## an intermediate of the gas-phase reaction Hf(MeCp)2(CH3)2 + HOSiH2OSiH2OH → Hf(OSiH2OSiH2OH)(MeCp)2(CH3) + CH4, singlet, whose only reacting bonds are the old H-O and the new H-C; path: direct proton transfer from the second OH; second reactant: a molecular model of a pair of neighbouring silanols; surface modeled: silica
ωB97X-D3(BJ) results
Hf-C distance (bond that the reaction breaks): 4.32 Å
Hf-C Mayer bond order (bond that the reaction breaks): 0.03
H-O distance (shorter bond that the reaction breaks): 0.97 Å
H-O Mayer bond order (shorter bond that the reaction breaks): 0.89
H-O distance (longer bond that the reaction breaks): 2.72 Å
H-O Mayer bond order (longer bond that the reaction breaks): 0.00